First-principles data

At the rev-vdW-DF2 level, the dissociation of adsorbed COOH into adsorbed CO₂ and H on O-precovered Mo(110) (10.7 O atoms per nm²) (A = 1.12 nm²) (remark: this method missed its lab check on clean surfaces' barriers; the layer has a lower arrangement that the search missed; the barrier may be far too high, as the path may not begin at the reactant's lowest pose; the layer rearranges into a higher form than its reference, and a lower one may exist) shows an intrinsic activation energy of the surface step, from the adsorbed reactant of 1.69 eV and a ΔEa,app (covered − clean), with gas-phase reference states of 1.08 eV. According to r²SCAN+rVV10//rev-vdW-DF2, BN* → B* + N* on Ru(101̄5) (remark: the same calculation in rev-vdW-DF2 missed its lab check) has an intrinsic activation energy of the surface step, from the adsorbed reactant of 1.54 eV.